Calculated properties

formula & symmetry & case & theory & remark & result \\
\hline
samarium metaborate & C2/c, No. 15 & - & r2SCAN meta-GGA & without LO-TO splitting & highest-frequency Γ mode without LO–TO splitting 1445 cm⁻¹ \\
Sc$_2$Ba$_2$O$_5$ & No. 55 & n-type carriers & HSE06 + spin-orbit coupling & - & maximum power factor per unit relaxation time (PF/τ) at 300 K 5.6 ×10¹⁰ W/(m K² s); maximum power factor per unit relaxation time (PF/τ) at 600 K 16 ×10¹⁰ W/(m K² s); maximum power factor per unit relaxation time (PF/τ) at 900 K 25 ×10¹⁰ W/(m K² s) \\
AgP$_{15}$ & No. 2 & - & r2SCAN and r2SCAN+rVV10 & - & ε$_s$ 10.6 \\
YTeF & No. 129 & - & r2SCAN+rVV10 & - & E$_f$ -2.86 eV/atom \\
RbLiCrO4 & P31c & - & r2SCAN meta-GGA & - & Rb-projected ⟨ω$_{ph}$⟩ 76 cm⁻¹; Li-projected ⟨ω$_{ph}$⟩ 414 cm⁻¹; Cr-projected ⟨ω$_{ph}$⟩ 447 cm⁻¹; O-projected ⟨ω$_{ph}$⟩ 424 cm⁻¹ \\
Rh$_4$SrAs$_2$ & No. 136 & - & r2SCAN meta-GGA & - & phonon energy at which the cumulative resistivity at 77 K reaches 50% of its total 15 meV \\
V$_4$CrMnO$_{12}$ & No. 1 & - & PBEsol+U & - & ε$_s$ 13.0 \\
BiLuO$_3$ & No. 62 & - & r2SCAN meta-GGA & - & calculated direct band gap 3.34 eV; calculated band gap in the presence of spin-orbit coupling 2.88 eV \\
hexagonal CdLiBO$_3$ & - & for T = 600 K & r2SCAN meta-GGA & - & heat-carrier mean free path (median) 13 nm; median phonon group velocity (heat-carrying modes) 2.9 km s⁻¹; κ-weighted median phonon relaxation time 4.7 ps \\
PdCa$_4$O$_6$ & No. 167 & - & r2SCAN meta-GGA & - & r.m.s. amplitude of thermal vibration of Ca along the c-axis at T = 298 K 0.076 Å; root-mean-square displacement of calcium perpendicular to the c axis at 298 K 0.082 Å; r.m.s. amplitude of thermal vibration of Pd along the c-axis at T = 298 K 0.053 Å; root-mean-square displacement of palladium perpendicular to the c axis at 298 K 0.057 Å; r.m.s. amplitude of thermal vibration of O along the c-axis at T = 298 K 0.077 Å; root-mean-square displacement of oxygen perpendicular to the c axis at 298 K 0.088 Å \\
MgSrO$_2$ & No. 62 & n-type carriers & r2SCAN + spin-orbit coupling & - & maximum power factor per unit relaxation time (PF/τ) at 300 K 2.6 ×10¹⁰ W/(m K² s); maximum power factor per unit relaxation time (PF/τ) at 600 K 7.1 ×10¹⁰ W/(m K² s); maximum power factor per unit relaxation time (PF/τ) at 900 K 13 ×10¹⁰ W/(m K² s) \\
PbBiO(PO4) & P-1 & - & r2SCAN meta-GGA & - & vibrational contribution to the free energy at 50 K 69 meV/atom; vibrational contribution to the free energy at 100 K 66 meV/atom; vibrational contribution to the free energy at 200 K 51 meV/atom; vibrational contribution to the free energy at 298 K 29 meV/atom; vibrational contribution to the free energy at 600 K -74 meV/atom; vibrational contribution to the free energy at 1000 K -265 meV/atom \\
MgCa$_4$Si$_2$N$_6$ & No. 70 & - & r2SCAN meta-GGA & - & mean atomic volume 13.5 Å³/atom \\
beta-Zr$_2$O$_9$P$_2$ & - & for T = 600 K & r2SCAN meta-GGA & - & heat-carrier mean free path (median) 11 nm; median phonon group velocity (heat-carrying modes) 3.4 km s⁻¹; κ-weighted median phonon relaxation time 2.1 ps \\
monoclinic ZrLi$_2$O$_3$ & No. 15 & - & r2SCAN meta-GGA & without LO-TO splitting & highest-frequency Γ mode without LO–TO splitting 735 cm⁻¹ \\
MgSrBaP$_2$ & No. 36 & mobile holes (h⁺) & HSE06 + spin-orbit coupling & - & maximum power factor per unit relaxation time (PF/τ) at 300 K 8.6 ×10¹⁰ W/(m K² s); maximum power factor per unit relaxation time (PF/τ) at 600 K 23 ×10¹⁰ W/(m K² s); maximum power factor per unit relaxation time (PF/τ) at 900 K 36 ×10¹⁰ W/(m K² s) \\
Mg2SnVO6 & P1 & - & r2SCAN+U & - & isochoric specific heat capacity (298 K) 0.586 J g⁻¹ K⁻¹ \\
SrAgAs & P-62m & - & r2SCAN meta-GGA & - & one-dimensional r.m.s. amplitude of vibration of strontium atoms at 0 K 0.042 Å; one-dimensional r.m.s. amplitude of vibration of silver atoms at 0 K 0.050 Å; one-dimensional r.m.s. amplitude of vibration of arsenic atoms at 0 K 0.043 Å \\
ZrGeTeSe$_3$ & No. 36 & for T = 300 K & r2SCAN+rVV10 & - & third-order anharmonic force in classically sampled thermal configurations as a percent of the harmonic force 17; 4ph percentage of the scattering rate of heat-carrying modes 4; Wigner coherence term as a percentage of total κ$_L$ 1 \\
Ruddlesden-Popper Fe$_2$Sr$_3$O$_6$ & - & - & r2SCAN+U & - & pressure shift rate of the highest-frequency vibrational mode 4.1 cm-1/GPa; mode Grüneisen parameter γ(ω$_{max}$) 0.77; minimum mode Grüneisen parameter γ$_{min}$ (ω ≥ 50 cm-1) 0.54; bulk modulus (K) 121 GPa \\
V3O7 & C2/c & - & r2SCAN+U and HSE06 & - & high-frequency dielectric constant 4.76; lattice contribution to the permittivity ε$_{latt}$ 10.6; refraction index 2.18; birefringence 0.156; below-gap reflectance 0.138; high-frequency polarizability α$_∞$ 16.2 Å³ per formula unit \\
MnVF4 & P21/c & - & r2SCAN+U & - & Mn-projected ⟨ω$_{ph}$⟩ 202 cm⁻¹; V-projected ⟨ω$_{ph}$⟩ 259 cm⁻¹; F-projected ⟨ω$_{ph}$⟩ 281 cm⁻¹ \\
NaZn(CO3)(OH) & Pc & - & r2SCAN meta-GGA & - & second-order elastic constant C$_{11}$ 96.9 GPa; second-order elastic constant C$_{12}$ 40.5 GPa; second-order elastic constant C$_{13}$ 32.1 GPa; second-order elastic constant C$_{22}$ 85.9 GPa; second-order elastic constant C$_{23}$ 45.1 GPa; second-order elastic constant C$_{33}$ 103 GPa \\
BiTeO$_4$ & No. 9 & mobile holes (h⁺) & r2SCAN + spin-orbit coupling & - & Seebeck coefficient S at T = 900 K and doping concentration 1e+18 cm⁻³ 789 μV K⁻¹; Seebeck coefficient S at T = 900 K and doping concentration 1e+19 cm⁻³ 591 μV K⁻¹; Seebeck coefficient S at T = 900 K and doping concentration 1e+20 cm⁻³ 393 μV K⁻¹; Seebeck coefficient S at T = 900 K and doping concentration 1e+21 cm⁻³ 196 μV K⁻¹ \\